First-principles data

HISS predicts that N on O's site near the interface of Al2O3 on Al0.25Ga0.75N(0001) (1.7 Å into the amorphous Al2O3 from interface 2, the N face, (000-1), of Al0.25Ga0.75N against Al2O3, at a site bonded to 3 Al, Fermi level at the VBM of Al0.25Ga0.75N, against N2 molecules and O2 molecules) (remark: one site in one model; not checked against measurements) has an E$_f$ (q = +1) of 4.46 eV and an E$_f$ (q = 0) of 5.23 eV. r2SCAN+rVV10//rev-vdW-DF2 predicts that Rh(cyclo[CH$_2$CHCHCHCHCH])(EtC5H4) on Rh(100) (remark: the same calculation in rev-vdW-DF2 missed its lab check; an adsorbate's ring lies on the surface, and has nearly left its metal; some starts fell apart, so it may be short-lived) has a formation energy with Rh(s), CH$_4$(g) and H$_2$(g) as reference states of 9.80 eV.